compound, space group, theory, E_form [eV atom⁻¹]
Ir1 Ni2 S4, #74, DFT-r2SCAN, -0.49
Ag2 Ga1 Mg7, #156, DFT-r2SCAN, -0.07
K2Ni(SeO4)2·6H2O, P21/c, r2SCAN+U, -1.22
In2 Nb1 Ti3, #123, DFT-r2SCAN, -0.21
Ca2 Fe3 Mn5 O24 Sr6, #3, r2SCAN+U, -2.40
Ca2 La3 Ru1, #71, DFT-r2SCAN, -0.14
Rh2 Sr1, #194, DFT-r2SCAN, -0.27
Ca1 In1 Mg1 Sn1, #47, DFT-r2SCAN, -0.42
K2 Np1 S6 Zr2, #12, r2SCAN+rVV10, -1.86
Cr1 Rh1 Zr2, #123, DFT-r2SCAN, -0.36
P1 S3 Se1, #14, r2SCAN+rVV10, -0.09
Ga1 Ni1 Pd2, #225, DFT-r2SCAN, -0.38
Co1 Ir1 O6 Pr1, #149, r2SCAN+U, -1.75
C1 Ca1 F1, #12, DFT-r2SCAN, -2.17
Na2 O4 Ta1 Tl1, #121, DFT-r2SCAN, -2.21
BaAg2GaF8, P-1, DFT-r2SCAN, -2.51